First-principles data

According to HSE06-D3(BJ)//r2SCAN+rVV10, the etch step F2(g) → F (on a further Si) + F (on a further Si and a further Si), with the surface's Si-Si parted (the first reaction of F2 near the Si-Si back bond of (*Si)SiF3; once the site has reacted with 2 F2) on Si(100)-(2×1), with one F on each dimer atom (1.18 nm² cell) (remark: not checked against measurements) has a reactant adsorption energy before reaction (negative means binding) of -0.05 eV and an energy change from the separated reactants to the product of -5.53 eV.

According to RPBE//r2SCAN+rVV10, the etch step (*O)2SiF2 + CF4(g) → (*O)SiF3 + *OCF3 (CF4 breaking the Si-O back bond; once the site has reacted with 1 HF) on α-cristobalite SiO2(101) slab terminated with F at an areal density of 4.9 nm⁻² (1.63 nm² surface cell) (remark: not checked against measurements) has an E_ads of the reactant (negative if bound) of 0.21 eV, an E_rxn (product minus isolated reactants) of 1.47 eV and a reaction energy E_rxn of product formation at the best site located, referenced to infinitely separated reactants of 0.95 eV.